Simulation summary

CuGaSeTe (I212121), +1.6% biaxial strain in the (100) plane; GGA-PBEsol; lowest optical phonon at the zone centre (negative if imaginary): 58.32 cm⁻¹
NaTlSe3 (Cm); r²SCAN (remark: doubtful: it relaxed to a cell whose proportions differ from the given one's by over 8%); mean electronic relative permittivity: 8.481; long-wavelength refractive index (mean over directions): 2.912
BaMg₂Sb₂ (Fddd); GGA-PBEsol; shear modulus (Hill average): 17.07 GPa; Young's modulus (Hill average): 44.48 GPa; Poisson's ratio (Hill average): 0.303; longitudinal speed of sound in a polycrystal: 3.707 km/s; transverse speed of sound in a polycrystal: 1.972 km/s
KLa2NbO6 (C2/m), +3% biaxial strain in the (010) plane; PET-OMat-S (machine-learned potential); energy relative to the unstrained cell: 14.01 meV/atom; mean in-plane stress, positive in tension: 4.154 GPa